Relaxed structures from a DFT study of these cases:
- P on Si's site with added H near the interface of HfO2/SiO2 on Si0.75Ge0.25(001) strained to Si
- P on Si's site near the interface of HfO2/SiO2 on Si0.75Ge0.25(001) strained to Si

They can include metastable forms and reference structures, such as a clean host or a free molecule. Learned potentials proposed many of the starting structures, and made any amorphous part.

A periodic cell (Ge22H5Hf33O130PSi99, charge +2), relaxed in HSE06:
290
Lattice="10.8885 0 0 0 10.8885 0 1.0626 -0.3853 38.1647" pbc="T T T"
O 2.875 2.654 0.116
Si 4.065 3.765 0.219
O 8.348 8.034 0.178
Si 9.499 9.178 0.203
Si 1.615 1.648 0.307
Si 2.018 6.965 0.268
Si 4.1 9.287 0.258
Si 7.23 6.886 0.395
Si 7.517 1.706 0.465
Si 9.16 3.462 0.476
Si 0.272 8.037 1.484
Ge 2.849 10.838 1.515
Si 5.699 2.673 1.593
Si 3.087 5.405 1.617
Ge 5.606 8.072 1.616
Si 8.53 10.842 1.616
Ge 8.324 5.28 1.717
Ge 0.083 2.641 1.751
Si 4.323 1.259 2.903
Si 9.84 6.675 2.928
Si 1.554 9.406 2.946
Ge 7.042 9.503 2.936
Ge 1.581 4.1 2.963
Si 6.943 3.975 3.112
Si 4.37 6.679 3.087
Si 9.79 1.174 3.155
Ge 2.955 2.615 4.313
Ge 8.424 8.04 4.303
Si 2.947 8.071 4.328
Si 5.636 10.809 4.333
Si 8.372 2.597 4.391
Si 0.225 5.386 4.397
Si 0.287 10.719 4.44
Si 5.684 5.344 4.496
Si 7.006 1.237 5.699
Si 4.289 3.962 5.745
Si 9.768 3.968 5.732
Si 1.608 6.718 5.702
Si 4.323 9.411 5.716
Si 9.766 9.388 5.728
Si 1.621 1.243 5.764
Si 7.085 6.702 5.791
Si 0.235 2.605 7.11
Ge 5.631 2.551 7.098
Ge 2.93 5.333 7.112
Si 8.47 5.345 7.131
Ge 0.218 8.009 7.102
Si 5.692 8.063 7.119
Si 2.997 10.777 7.101
Ge 8.389 10.774 7.082
Ge 7.032 3.971 8.444
Si 4.323 1.174 8.536
Si 9.774 1.239 8.478
Si 1.575 3.951 8.505
Si 4.33 6.69 8.477
Ge 1.576 9.444 8.478
Si 7.062 9.4 8.496
Si 9.823 6.649 8.555
Si 2.938 2.567 9.817
Si 5.656 5.313 9.821
Si 8.479 8.087 9.835
Ge 8.394 2.575 9.883
Si 0.302 5.308 9.949
Ge 2.932 8.018 9.885
Si 5.717 10.712 9.903
Si 11.076 10.768 9.876
Si 7.113 6.665 11.043
Si 1.587 1.21 11.161
Si 4.326 3.895 11.161
Si 9.777 3.951 11.222
Si 4.325 9.369 11.241
Si 7.03 1.187 11.3
Si 9.797 9.394 11.327
Si 1.63 6.687 11.388
Ge 8.41 5.394 12.536
Ge 5.722 7.848 12.525
Ge 2.979 -0.095 12.576
Ge 11.075 2.512 12.551
Si 5.658 2.587 12.597
Si 3.098 5.259 12.615
Si 8.417 10.75 12.711
Si 11.147 8.066 12.787
Si 6.859 4.157 13.832
P 4.996 5.954 13.829
Ge 1.537 4.023 13.873
Ge 6.705 9.542 13.943
Si 4.267 1.333 14.013
Si 9.705 1.247 14.096
Si 9.562 6.83 14.076
Si 1.748 9.41 14.061
Si 10.817 5.182 15.162
Si 2.62 2.486 15.259
Si 8.527 2.986 15.286
Si 0.545 0.112 15.371
Si 5.096 10.54 15.429
O 9.739 4.024 15.642
O 1.579 1.323 15.71
Si 5.032 7.025 15.844
O 6.573 7.68 15.789
Si 3.401 8.833 15.762
Si 8.131 7.121 16.018
H 0.662 5.765 16.3
H 7.943 5.704 16.392
O 7.964 2.304 16.636
O 3.058 3.274 16.59
H 5.786 0.121 16.659
O 11.15 10.303 16.81
O 4.98 5.962 17.038
O 2.507 8.871 17.13
O 8.829 7.957 17.217
O 6.4 3.875 17.861
Si 1.204 9.514 17.897
Si 7.706 2.924 18.137
Si 2.57 3.446 18.142
O 1.03 4 18.187
O 10.112 5.967 18.215
Si 5.242 4.932 18.284
O 9.144 3.588 18.533
Si 9.775 7.518 18.489
O 11.156 8.347 18.479
O 3.771 4.392 18.705
O 2.694 2.015 18.842
Si 10.48 4.505 18.829
O 1.8 10.449 19.039
O 7.22 1.803 19.169
O 5.901 5.738 19.497
Si 2.022 0.951 19.857
O 8.946 7.77 19.857
O 6.619 10.272 20.143
O 11.435 1.542 20.179
Si 7.435 0.778 20.425
O 10.685 4.687 20.391
O 9.056 0.56 20.479
Si 6.349 5.349 21.017
O 2.907 0.728 21.16
O 7.796 4.691 21.233
Si 10.294 1.226 21.26
Si 9.16 8.112 21.441
Hf 5.97 8.989 21.497
O 5.234 4.317 21.607
O 6.361 6.832 21.683
O 10.343 9.08 21.699
O 3.204 5.897 21.811
O 7.026 1.354 21.858
Hf 9.673 4.598 22.042
O 4.136 8.364 22.023
O 9.932 2.566 22.152
O 7.829 8.723 22.236
O 9.298 6.715 22.295
O 1.539 7.874 22.264
O 2.834 3.277 22.393
Si 3.845 4.52 22.382
O 10.867 0.393 22.52
Si 2.986 7.333 22.511
O 5.331 10.427 22.768
Hf 3.155 1.184 23.091
O 11.252 4.931 23.325
Hf 0.655 9.367 23.276
Hf 7.531 6.784 23.526
O 2.541 10.088 23.506
Hf 6.509 0.982 23.766
O 4.888 2.119 23.84
O 1.51 1.924 23.885
O 3.781 4.79 24.016
O 6.432 5.159 23.953
O 8.814 4.956 24.113
Hf 10.37 1.649 24.17
O 8.334 2.085 24.215
O 3.298 7.357 24.187
O 5.837 7.742 24.23
Hf 4.394 9.319 24.312
Hf 1.823 3.931 24.358
O 11.419 7.917 24.776
O 10.606 -0.193 24.905
Hf 10.379 6.12 24.913
O 8.697 7.522 24.988
O 6.196 10.232 25.058
Hf 7.445 3.72 25.154
Hf 5.001 6.044 25.152
O 3.702 0.466 25.284
O 10.973 3.188 25.441
O 1.338 5.585 25.633
O 6.53 1.747 25.792
O 2.694 3.087 26.049
O 5.56 4.146 26.022
Hf 2.098 7.418 26.127
Hf 4.565 2.317 26.177
O 3.669 8.844 26.192
O 6.669 6.306 26.492
O 3.699 6.122 26.67
O 8.578 9.783 26.712
O 9.761 6.058 26.795
Hf 6.762 -0.244 26.941
Hf 10.473 10.496 26.943
O 1.434 0.84 27.032
Hf 8.254 7.617 26.988
O 1.204 9.168 27.031
O 7.96 3.788 27.054
Hf 2.975 10.511 27.09
O 9.908 1.531 27.163
Hf 0.912 2.773 27.313
O 4.745 0.703 27.577
O 6.468 8.803 27.75
Hf 6.449 4.877 28.005
O 4.998 3.272 28.24
O 1.85 6.975 28.215
O 9.878 7.95 28.276
O 7.32 1.073 28.383
O 10.365 3.95 28.377
Hf 8.841 2.529 28.53
O 2.272 3.815 28.472
Hf 3.217 5.591 28.629
O 7.946 6.146 28.708
Hf 9.884 5.876 28.942
O 5.14 6.287 28.996
O 2.716 9.721 29.038
O 10.576 10.381 29.027
Hf 11.633 8.553 29.149
Hf 5.638 1.728 29.401
O 0.908 1.903 29.518
O 7.236 3.452 29.564
Hf 5.737 8.252 29.56
O 5.41 10.423 29.88
O 3.721 1.472 30.052
O 11.05 6.933 30.289
O 9.249 1.908 30.425
Hf 2.366 2.959 30.351
O 2.927 5.086 30.529
O 7.333 8.132 30.558
Hf 10.867 0.518 30.741
Hf 3.58 10.329 30.681
O 9.5 4.657 30.927
O 4.355 8.412 31.029
O 11.728 9.367 31.052
O 5.821 2.489 31.403
Hf 7.893 3.238 31.549
O 1.933 0.831 31.758
O 1.046 3.693 31.784
Si 10.56 4.479 32.12
Si 7.683 8.386 32.111
O 3.477 3.357 32.234
O 7.052 4.919 32.245
Hf 11.132 7.845 32.296
O 9.855 0.108 32.425
O 2.367 7.193 32.426
O 9.143 7.836 32.382
O 7.443 9.943 32.435
Hf 2.488 5.168 32.597
Si 4.804 2.576 32.674
O 7.779 1.697 32.786
O 11.213 5.789 32.785
O 3.205 9.815 32.843
O 6.478 7.585 32.95
Si 8.381 0.236 33.055
Si 2.733 0.448 33.139
O 4.238 1.097 33.053
O 4.712 5.93 33.103
Hf 4.033 7.923 33.119
O 9.777 3.539 33.225
Si 6.357 5.927 33.257
O 5.412 3.282 34.014
O 11.184 8.67 34.108
O 1.91 0.735 34.461
O 2.425 5.145 34.56
O 8.239 0.017 34.675
O 7.174 5.809 34.667
Si 9.981 3.374 34.876
O 3.406 7.559 34.982
O 11.504 2.83 35.244
O 8.802 2.437 35.429
O 9.624 4.844 35.432
O 9.261 7.401 35.427
O 3.479 2.479 35.512
Si 5.103 2.735 35.525
Si 10.758 8.07 35.524
Si 1.949 1.901 35.585
Si 8.484 5.997 35.609
Si 2.435 6.387 35.582
Si 7.8 1.182 35.692
O 6.191 1.516 35.663
O 11.826 6.919 35.902
O 5.44 3.709 36.797
O 10.813 9.133 36.79
O 1.866 1.186 37.043
O 2.847 5.781 37.047
O 7.872 5.903 37.116
O 8.114 0.691 37.197
H 5.828 9.472 37.226
H 10.734 3.529 37.338
O 4.042 7.811 37.975

A periodic cell (Ge22H5Hf33O130PSi99, charge +1, net moment 1 μB), relaxed in HSE06:
290
Lattice="10.8885 0 0 0 10.8885 0 1.0626 -0.3853 38.1647" pbc="T T T"
O 2.902 2.657 0.093
Si 4.089 3.771 0.22
O 8.38 8.037 0.157
Si 9.525 9.187 0.205
Si 1.643 1.654 0.313
Si 2.05 6.978 0.274
Si 4.135 9.293 0.27
Si 7.259 6.896 0.402
Si 7.544 1.715 0.472
Si 9.191 3.469 0.481
Si 0.304 8.052 1.484
Ge 2.882 10.846 1.52
Si 5.727 2.684 1.595
Si 3.117 5.414 1.618
Ge 5.644 8.084 1.631
Si 8.559 10.851 1.619
Ge 8.359 5.291 1.719
Ge 0.118 2.653 1.756
Si 4.357 1.268 2.911
Si 9.879 6.687 2.931
Ge 1.618 4.11 2.974
Si 1.585 9.418 2.952
Ge 7.082 9.515 2.954
Si 6.978 3.986 3.113
Si 4.404 6.684 3.092
Si 9.823 1.184 3.156
Ge 2.996 2.626 4.324
Si 2.984 8.083 4.328
Ge 8.474 8.053 4.313
Si 5.674 10.825 4.346
Si 8.406 2.608 4.394
Si 0.265 5.403 4.405
Si 0.32 10.733 4.445
Si 5.723 5.352 4.5
Si 7.045 1.256 5.714
Si 9.804 3.981 5.734
Si 1.65 6.737 5.71
Si 4.36 9.418 5.72
Si 9.808 9.405 5.747
Si 1.659 1.252 5.768
Si 4.335 3.971 5.759
Si 7.132 6.711 5.79
Si 0.273 2.618 7.108
Ge 5.677 2.569 7.125
Ge 2.984 5.358 7.115
Si 8.51 5.359 7.137
Ge 0.274 8.034 7.118
Si 5.742 8.074 7.112
Si 3.035 10.786 7.106
Ge 8.423 10.788 7.099
Si 4.363 1.171 8.545
Si 9.818 1.255 8.485
Si 1.62 3.972 8.487
Ge 7.084 3.994 8.472
Si 4.401 6.702 8.483
Si 7.082 9.415 8.51
Ge 1.637 9.456 8.511
Si 9.862 6.675 8.555
Si 2.978 2.582 9.794
Si 8.512 8.107 9.835
Ge 8.434 2.583 9.896
Si 0.36 5.335 9.929
Si 5.712 5.337 9.86
Ge 3.048 8.052 9.897
Si 5.736 10.71 9.939
Si 11.113 10.784 9.887
Si 1.638 1.238 11.149
Si 7.159 6.713 11.092
Si 4.377 3.869 11.159
Si 9.839 3.98 11.198
Si 7.087 1.17 11.305
Si 1.744 6.693 11.341
Si 9.813 9.42 11.326
Si 4.397 9.355 11.35
Ge 11.124 2.547 12.532
Ge 8.491 5.415 12.526
Ge 2.999 -0.052 12.598
Si 5.703 2.551 12.602
Si 3.158 5.234 12.604
Ge 5.87 7.913 12.672
Si 11.235 8.071 12.669
Si 8.383 10.725 12.745
Si 6.894 4.182 13.785
P 5.117 5.872 13.769
Ge 1.589 4.021 13.888
Si 9.654 1.346 14.028
Si 9.774 6.831 14.007
Si 1.562 9.569 14.011
Si 4.327 1.304 14.072
Ge 7.003 9.395 14.306
Si 2.651 2.464 15.25
Si 10.892 5.198 15.185
Si 8.531 3.072 15.254
Si 11.281 0.241 15.361
Si 5.118 10.444 15.431
Si 8.831 8.382 15.516
O 1.562 1.337 15.69
O 9.718 4.124 15.66
Si 3.124 9.055 15.701
Si 4.913 6.679 15.843
O 3.512 7.466 15.769
H 6.043 7.605 16.064
H 0.737 5.748 16.337
O 7.999 2.325 16.593
O 3.046 3.251 16.608
H 5.574 0.024 16.769
O 10.951 10.512 16.849
O 4.937 5.576 16.98
O 8.75 7.951 17.103
O 2.404 9.331 17.129
Si 1.015 9.675 17.89
O 6.394 3.712 17.988
Si 7.748 2.832 18.125
Si 2.53 3.371 18.143
O 1.012 3.985 18.206
O 10.043 5.949 18.179
Si 5.207 4.742 18.333
O 11.08 8.351 18.295
Si 9.704 7.512 18.37
O 9.153 3.535 18.564
O 2.591 1.898 18.776
O 3.745 4.224 18.82
Si 10.457 4.504 18.811
O 7.31 1.649 19.11
O 1.465 10.444 19.215
O 5.844 5.663 19.486
O 8.933 7.79 19.786
Si 1.914 0.956 19.892
O 6.627 10.205 20.141
O 11.406 1.691 20.272
Si 7.457 0.702 20.416
O 10.655 4.717 20.377
O 9.077 0.497 20.53
Si 6.314 5.311 21.003
O 2.853 0.73 21.162
O 7.764 4.667 21.247
Si 10.268 1.243 21.301
Si 9.141 8.096 21.379
Hf 5.944 8.945 21.483
O 5.211 4.282 21.626
O 6.319 6.8 21.661
O 10.313 9.062 21.7
O 7.016 1.312 21.83
O 3.185 5.88 21.814
Hf 9.656 4.597 22.021
O 4.1 8.352 22.043
O 9.875 2.563 22.206
O 9.269 6.698 22.242
O 7.807 8.684 22.202
O 1.506 7.849 22.276
O 2.795 3.269 22.405
Si 3.82 4.502 22.386
O 10.858 0.391 22.541
Si 2.955 7.312 22.516
O 5.316 10.4 22.751
Hf 3.115 1.175 23.087
O 11.232 4.929 23.326
Hf 11.511 9.354 23.27
Hf 7.519 6.765 23.491
O 2.513 10.075 23.509
Hf 6.482 0.966 23.739
O 4.863 2.101 23.817
O 1.483 1.918 23.907
O 6.412 5.149 23.95
O 3.759 4.775 24.021
O 8.793 4.952 24.105
Hf 10.343 1.641 24.195
O 8.303 2.061 24.226
O 3.275 7.337 24.191
O 5.821 7.727 24.206
Hf 4.373 9.3 24.288
Hf 1.797 3.925 24.36
O 11.394 7.906 24.78
O 10.58 -0.212 24.912
Hf 10.359 6.108 24.91
O 8.671 7.507 24.969
O 6.17 10.222 25.045
Hf 7.423 3.709 25.143
Hf 4.986 6.038 25.143
O 3.675 0.469 25.283
O 10.946 3.192 25.45
O 1.317 5.578 25.639
O 6.497 1.734 25.783
O 5.542 4.138 26.018
O 2.67 3.084 26.057
Hf 2.081 7.411 26.122
Hf 4.542 2.308 26.17
O 3.651 8.839 26.179
O 6.647 6.304 26.491
O 3.685 6.115 26.668
O 8.553 9.775 26.703
O 9.735 6.052 26.791
Hf 6.737 -0.246 26.925
Hf 10.451 10.482 26.945
O 1.411 0.833 27.032
O 7.941 3.781 27.043
Hf 8.234 7.611 26.973
O 1.189 9.162 27.029
Hf 2.957 10.504 27.078
O 9.887 1.52 27.153
Hf 0.899 2.767 27.316
O 4.724 0.698 27.574
O 6.445 8.801 27.742
Hf 6.432 4.872 27.998
O 4.981 3.27 28.239
O 1.839 6.973 28.215
O 9.864 7.951 28.262
O 7.301 1.07 28.371
O 10.345 3.946 28.372
Hf 8.823 2.523 28.52
O 2.253 3.817 28.475
Hf 3.206 5.589 28.627
O 7.929 6.145 28.703
Hf 9.866 5.875 28.935
O 5.13 6.284 28.994
O 2.702 9.718 29.032
O 10.56 10.377 29.029
Hf 11.62 8.549 29.145
Hf 5.624 1.724 29.398
O 0.9 1.902 29.515
O 7.226 3.451 29.557
Hf 5.73 8.25 29.555
O 5.399 10.423 29.878
O 3.709 1.469 30.049
O 11.033 6.932 30.281
O 9.238 1.904 30.414
Hf 2.359 2.959 30.352
O 2.925 5.082 30.529
O 7.328 8.139 30.553
Hf 10.859 0.518 30.739
Hf 3.567 10.326 30.676
O 9.494 4.655 30.925
O 4.346 8.41 31.021
O 11.724 9.365 31.048
O 5.813 2.49 31.396
Hf 7.886 3.238 31.543
O 1.926 0.83 31.757
O 1.041 3.691 31.781
Si 10.555 4.478 32.119
Si 7.68 8.389 32.106
O 3.472 3.354 32.235
O 7.05 4.921 32.242
Hf 11.13 7.845 32.297
O 9.85 0.112 32.423
O 2.366 7.19 32.42
O 9.141 7.84 32.373
O 7.44 9.945 32.435
Hf 2.484 5.166 32.601
Si 4.801 2.574 32.674
O 7.773 1.698 32.776
O 11.21 5.789 32.779
O 3.199 9.813 32.836
O 6.477 7.587 32.945
O 4.237 1.092 33.042
Si 8.377 0.239 33.057
Si 2.73 0.447 33.137
O 4.715 5.931 33.104
Hf 4.032 7.921 33.116
O 9.777 3.538 33.225
Si 6.36 5.929 33.26
O 5.417 3.277 34.009
O 11.185 8.673 34.102
O 1.915 0.735 34.461
O 2.43 5.152 34.56
O 8.238 0.023 34.675
O 7.182 5.814 34.665
Si 9.987 3.377 34.879
O 3.406 7.566 34.974
O 11.512 2.83 35.236
O 8.805 2.44 35.42
O 9.63 4.849 35.426
O 9.268 7.407 35.416
O 3.486 2.484 35.499
Si 5.111 2.739 35.529
Si 10.764 8.077 35.525
Si 1.958 1.902 35.59
Si 8.491 6.003 35.615
Si 2.441 6.393 35.587
Si 7.806 1.185 35.701
O 6.198 1.517 35.662
O 11.829 6.92 35.891
O 5.456 3.718 36.789
O 10.831 9.142 36.783
O 1.885 1.189 37.044
O 2.862 5.798 37.047
O 7.886 5.914 37.119
O 8.133 0.699 37.2
H 5.865 9.478 37.237
H 10.753 3.529 37.335
O 4.087 7.812 37.967

A periodic cell (Ge22H5Hf33O130PSi99), relaxed in HSE06:
290
Lattice="10.8885 0 0 0 10.8885 0 1.0626 -0.3853 38.1647" pbc="T T T"
O 2.896 2.668 0.099
Si 4.08 3.784 0.245
O 8.374 8.044 0.164
Si 9.516 9.198 0.23
Si 1.635 1.668 0.337
Si 2.038 6.994 0.297
Si 4.122 9.31 0.301
Si 7.248 6.91 0.428
Si 7.532 1.729 0.499
Si 9.178 3.485 0.511
Si 0.293 8.065 1.518
Si 5.717 2.697 1.628
Si 3.101 5.428 1.641
Ge 2.871 10.862 1.557
Si 8.547 10.862 1.644
Ge 5.635 8.102 1.658
Ge 0.11 2.669 1.78
Ge 8.346 5.306 1.753
Si 4.347 1.286 2.952
Ge 1.607 4.124 3.007
Si 9.865 6.701 2.973
Si 1.578 9.429 2.991
Ge 7.073 9.531 2.989
Si 4.389 6.702 3.116
Si 9.816 1.196 3.182
Si 6.968 3.997 3.152
Ge 2.985 2.646 4.365
Si 8.404 2.617 4.433
Si 0.255 5.415 4.446
Si 2.978 8.095 4.375
Ge 8.458 8.069 4.357
Si 5.668 10.842 4.388
Si 5.704 5.373 4.527
Si 0.312 10.749 4.48
Si 1.649 1.269 5.81
Si 7.043 1.269 5.763
Si 4.321 4 5.798
Si 9.798 3.991 5.784
Si 1.64 6.746 5.76
Si 7.101 6.731 5.83
Si 4.355 9.438 5.77
Si 9.804 9.419 5.784
Ge 8.425 10.793 7.149
Si 0.273 2.628 7.17
Ge 5.678 2.61 7.155
Ge 2.969 5.367 7.179
Si 8.481 5.374 7.165
Ge 0.262 8.047 7.164
Si 5.726 8.091 7.181
Si 3.032 10.814 7.151
Si 9.814 1.262 8.546
Ge 7.07 4.027 8.532
Ge 1.634 9.473 8.545
Si 4.375 1.216 8.573
Si 1.625 3.967 8.569
Si 4.371 6.722 8.556
Si 9.834 6.673 8.582
Si 7.107 9.41 8.574
Si 3.024 2.606 9.889
Ge 8.43 2.609 9.94
Si 5.701 5.373 9.931
Si 8.513 8.072 9.924
Si 5.769 10.77 9.94
Si 11.119 10.784 9.942
Si 0.3 5.328 9.96
Ge 2.998 8.074 9.969
Si 1.644 1.243 11.203
Si 7.109 6.74 11.217
Si 4.371 3.961 11.281
Si 9.789 4.003 11.285
Si 4.41 9.448 11.304
Si 7.075 1.234 11.363
Si 1.593 6.725 11.371
Si 9.823 9.416 11.399
Ge 3.031 -0.061 12.627
Ge 11.138 2.556 12.568
Si 3.058 5.384 12.602
Si 5.734 2.621 12.71
Ge 8.405 5.379 12.655
Ge 5.797 8.069 12.673
Si 8.434 -0.107 12.752
Si 11.172 8.057 12.844
P 4.887 6.152 13.684
Ge 1.618 4.038 13.886
Si 7.201 3.87 14.046
Si 9.925 1.116 14.087
Si 4.361 1.308 14.088
Si 1.908 9.312 14.093
Si 9.656 6.739 14.167
Ge 7.059 9.508 14.274
Si 2.7 2.475 15.236
H 6.509 4.518 15.184
Si 10.925 5.122 15.246
Si 0.726 0.022 15.329
Si 8.841 2.768 15.317
Si 5.208 10.511 15.473
O 1.675 1.296 15.698
Si 8.084 7.835 15.655
O 9.924 3.923 15.802
Si 5.017 6.856 15.819
Si 3.537 8.773 15.819
O 6.636 7.124 15.987
H 0.813 5.736 16.342
O 3.042 3.28 16.602
O 8.113 2.193 16.673
H 5.693 0.137 16.786
O 11.242 10.285 16.798
O 4.737 5.765 16.987
O 8.814 8.062 17.113
O 2.604 8.873 17.188
O 6.399 3.81 17.799
Si 1.247 9.455 17.876
Si 7.719 2.883 18.087
Si 2.541 3.389 18.135
O 10.014 5.956 18.125
O 1.014 3.989 18.234
Si 5.189 4.817 18.22
Si 9.732 7.53 18.351
O 11.163 8.277 18.398
O 9.111 3.579 18.601
O 2.612 1.919 18.78
O 3.777 4.229 18.795
Si 10.441 4.526 18.778
O 1.738 10.345 19.123
O 7.194 1.806 19.167
O 5.869 5.656 19.428
Si 1.968 0.892 19.831
O 8.944 7.788 19.772
O 6.564 10.284 20.134
O 11.394 1.514 20.173
O 10.642 4.774 20.349
Si 7.39 0.788 20.406
O 9.004 0.535 20.5
Si 6.295 5.333 20.954
O 2.859 0.738 21.155
Si 10.25 1.218 21.242
O 7.746 4.713 21.265
Si 9.139 8.107 21.354
Hf 5.928 8.98 21.45
O 5.197 4.312 21.602
O 6.282 6.823 21.622
O 10.301 9.083 21.687
O 6.981 1.362 21.847
O 3.17 5.907 21.805
Hf 9.649 4.61 21.98
O 9.903 2.572 22.128
O 4.09 8.383 22.056
O 9.274 6.721 22.243
O 7.789 8.695 22.159
O 1.495 7.873 22.271
O 2.789 3.291 22.392
Si 3.811 4.527 22.366
O 10.82 0.397 22.519
Si 2.943 7.336 22.51
O 5.311 10.419 22.75
Hf 3.109 1.193 23.064
O 11.215 4.933 23.31
Hf 11.497 9.376 23.258
Hf 7.498 6.766 23.446
O 2.498 10.099 23.505
Hf 6.47 0.985 23.741
O 4.849 2.122 23.829
O 1.472 1.935 23.877
O 6.397 5.161 23.946
O 3.749 4.797 24.006
Hf 10.333 1.665 24.145
O 8.78 4.964 24.09
O 8.298 2.092 24.202
O 3.256 7.354 24.187
O 5.808 7.734 24.195
Hf 1.787 3.941 24.341
Hf 4.365 9.311 24.274
O 11.372 7.933 24.771
O 10.569 -0.171 24.903
Hf 10.339 6.131 24.88
O 8.636 7.515 24.944
O 6.156 10.235 25.048
Hf 7.418 3.731 25.133
Hf 4.974 6.054 25.136
O 3.664 0.485 25.284
O 10.939 3.194 25.436
O 1.297 5.599 25.617
O 6.498 1.751 25.78
O 2.66 3.102 26.043
O 5.533 4.154 26.014
Hf 2.063 7.427 26.112
Hf 4.532 2.322 26.153
O 3.637 8.852 26.17
O 6.626 6.326 26.493
O 3.666 6.128 26.659
O 8.547 9.796 26.691
O 9.72 6.077 26.769
Hf 6.731 -0.224 26.922
Hf 10.445 10.509 26.934
O 1.407 0.852 27.035
O 7.929 3.801 27.04
Hf 8.221 7.627 26.95
O 1.178 9.183 27.023
Hf 2.952 10.52 27.071
O 9.883 1.542 27.172
Hf 0.886 2.786 27.302
O 4.717 0.721 27.57
O 6.439 8.825 27.743
Hf 6.419 4.891 27.992
O 4.969 3.297 28.243
O 1.819 6.986 28.206
O 9.855 7.968 28.248
O 7.29 1.095 28.371
O 10.337 3.973 28.364
Hf 8.813 2.55 28.523
O 2.241 3.834 28.468
Hf 3.193 5.607 28.62
O 7.921 6.163 28.696
Hf 9.858 5.902 28.921
O 5.115 6.308 28.991
O 2.695 9.734 29.03
O 10.55 10.395 29.026
Hf 11.608 8.57 29.141
Hf 5.613 1.75 29.397
O 0.888 1.923 29.522
O 7.214 3.475 29.561
Hf 5.719 8.272 29.554
O 5.387 10.445 29.878
O 3.698 1.491 30.049
O 11.016 6.957 30.277
O 9.226 1.923 30.415
Hf 2.348 2.982 30.35
O 2.907 5.105 30.524
O 7.314 8.16 30.559
Hf 10.848 0.537 30.737
Hf 3.555 10.346 30.676
O 9.486 4.67 30.929
O 4.339 8.433 31.024
O 11.715 9.384 31.047
O 5.804 2.511 31.402
Hf 7.876 3.26 31.547
O 1.916 0.848 31.761
O 1.034 3.711 31.786
Si 10.546 4.496 32.124
Si 7.671 8.41 32.112
O 3.468 3.38 32.233
O 7.044 4.941 32.254
Hf 11.121 7.869 32.303
O 9.842 0.132 32.425
O 2.358 7.212 32.422
O 9.133 7.861 32.372
O 7.433 9.966 32.443
Hf 2.476 5.187 32.605
Si 4.793 2.598 32.682
O 7.768 1.719 32.778
O 11.204 5.811 32.776
O 3.191 9.835 32.839
O 4.225 1.115 33.044
O 6.472 7.608 32.954
Si 8.37 0.261 33.065
Si 2.719 0.469 33.142
O 4.709 5.954 33.108
Hf 4.023 7.943 33.123
O 9.774 3.56 33.235
Si 6.354 5.949 33.272
O 5.405 3.298 34.02
O 11.167 8.692 34.109
O 1.907 0.756 34.468
O 2.427 5.177 34.562
O 8.234 0.047 34.682
O 7.172 5.835 34.679
Si 9.983 3.398 34.893
O 3.397 7.588 34.977
O 11.507 2.849 35.247
O 8.797 2.46 35.423
O 9.621 4.871 35.434
O 9.255 7.427 35.424
O 3.479 2.502 35.505
Si 5.104 2.758 35.544
Si 10.751 8.096 35.539
Si 1.952 1.918 35.608
Si 8.481 6.023 35.635
Si 2.434 6.414 35.597
Si 7.802 1.206 35.717
O 6.193 1.536 35.664
O 11.817 6.934 35.883
O 5.449 3.731 36.807
O 10.826 9.151 36.801
O 1.883 1.202 37.058
O 2.851 5.826 37.057
O 7.879 5.93 37.137
O 8.128 0.725 37.213
H 5.846 9.496 37.264
H 10.727 3.539 37.356
O 4.074 7.829 37.987
